Computed values

TiN(111) ending in a complete oxygen layer at the would-be nitrogen sites, with every third O atom bonded to H, reaction O-[C5H13O2Si]* + HfCl4 → O-HfCl3* + [C5H13O2Si]Cl at a full inhibitor layer of trimethoxy(propyl)silane (bound by Si(nPr)(OMe)3 + H* → SiC5H13O2* + CH4O; 1.8 per nm²), surface cell area 1.62 nm²
functional: optB88-vdW//r2SCAN+rVV10
remark: not checked against measurements; from a constrained structure, not a true saddle
transition-state energy (relative to the separated reactants): 3.44 eV
activation barrier (from the adsorbed state): 4.20 eV